Calculated properties

[DFT-PBEsol] Al1 Fe2 Ga1 (Pm-3m), Ge-for-Ga substitution (site 1 of 2), on 1 of 8 sublattice sites: substitution energy E_sub = -0.19 eV
[r2SCAN+SOC] Nb2AlC MAX phase, Re-for-Al substitution, on 1 of 8 sublattice sites (remark: doubtful): substitution energy E_sub = 2.06 eV
[DFT-PBEsol] Al4 As6 Ga1 In1 (Pm), B-for-Al substitution (site 2 of 4), on 1 of 16 sublattice sites: substitution energy E_sub = 1.91 eV
[DFT-PBEsol] Pd4 Ti3 (R-3), Cu-for-Pd substitution (8-fold site), on 1 of 16 sublattice sites: substitution energy E_sub = 0.83 eV
[DFT (r2SCAN)] famatinite-type Cu3SbSe4, Mn-for-Sb substitution, on 1 of 4 sublattice sites: substitution energy E_sub = -1.19 eV
[DFT (r2SCAN)] Al1 Ga1 La1 Pd1 (R3m), Cd-for-Ga substitution, on 1 of 8 sublattice sites: substitution energy E_sub = 1.01 eV
[DFT-PBEsol] Co3 Mo1 Ru3 W1 (P-6m2), Fe-for-Ru substitution, on 1 of 9 sublattice sites: substitution energy E_sub = 0.01 eV
[r2SCAN+rVV10] silver orthosilicate (P42/n), In-for-Si substitution, on 1 of 4 sublattice sites: substitution energy E_sub = 5.83 eV
[PET-OMat-S (machine-learned potential)] O4 Pu1 Sr1 (R-3m), Nb-for-Pu substitution, on 1 of 4 sublattice sites: substitution energy E_sub = 1.75 eV
[DFT-PBEsol] Mg1 S5 Se3 Zn7 (P3m1), P-for-S substitution (site 5 of 5), on 1 of 15 sublattice sites: substitution energy E_sub = 2.57 eV
[DFT-PBEsol] Hf1 P1 Ti1 (P31m), Zr-for-Hf substitution, on 1 of 9 sublattice sites: substitution energy E_sub = -0.25 eV
[DFT-PBEsol] Ba2 Sb1 Te5 (I4mm), As-for-Sb substitution, on 1 of 4 sublattice sites (remark: doubtful): substitution energy E_sub = 0.25 eV
[DFT-PBEsol] dinickel boride (I4/mcm), Cl-for-B substitution, on 1 of 8 sublattice sites: substitution energy E_sub = 3.97 eV
[hybrid DFT (HSE06)] wurtzite-stannite Cu2ZnGeS4 (Pmn21), B substituting for Ge, 1 in 4 (remark: doubtful: it includes the strain energy of another functional's geometry): substitution energy E_sub = 0.96 eV
[SCAN] Ba1 O3 Sn2 (Pca21), As-for-O substitution (site 2 of 3), on 1 of 12 sublattice sites (remark: doubtful: it includes the strain energy of another functional's geometry): substitution energy E_sub = 4.46 eV
[hybrid DFT (HSE06)] Ca2 Pt4 Si3 Zn1 (P-4m2), Ga-for-Pt substitution (site 2 of 3), on 1 of 16 sublattice sites (remark: doubtful: it includes the strain energy of another functional's geometry): substitution energy E_sub = 1.21 eV